First-principles data

Compound & Symmetry & System & Functional & Remark & Result \\
\hline
ordered Sn0.75Ge0.25O2 & Immm & electrons & r2SCAN + SOC & - & peak thermoelectric power factor per relaxation time at 300 K 1.9 ×10¹⁰ W/(m K² s); peak thermoelectric power factor per relaxation time at 600 K 5.4 ×10¹⁰ W/(m K² s); peak thermoelectric power factor per relaxation time at 900 K 9.7 ×10¹⁰ W/(m K² s) \\
MgMn2(BO3)2 & R-3 & - & r2SCAN+U & - & specific heat cv at 298 K 0.716 J/g·K \\
Ca2BaAs2 & P-3m1 & holes & HSE06 + SOC & - & absolute Seebeck coefficient S(T = 300 K) at doping level N = 1e+18 cm⁻³ 555 uV/K; absolute Seebeck coefficient S(T = 300 K) at doping level N = 1e+19 cm⁻³ 361 uV/K; absolute Seebeck coefficient S(T = 300 K) at doping level N = 1e+20 cm⁻³ 195 uV/K; absolute Seebeck coefficient S(T = 300 K) at doping level N = 1e+21 cm⁻³ 112 uV/K \\
BaAl4O7 & Pnma & holes & HSE06 + SOC & The holes are so heavy that they may hop rather than move in bands, which the calculation assumes & absolute Seebeck coefficient S(T = 600 K) at doping level N = 1e+18 cm⁻³ 825 uV/K; absolute Seebeck coefficient S(T = 600 K) at doping level N = 1e+19 cm⁻³ 627 uV/K; absolute Seebeck coefficient S(T = 600 K) at doping level N = 1e+20 cm⁻³ 428 uV/K; absolute Seebeck coefficient S(T = 600 K) at doping level N = 1e+21 cm⁻³ 230 uV/K \\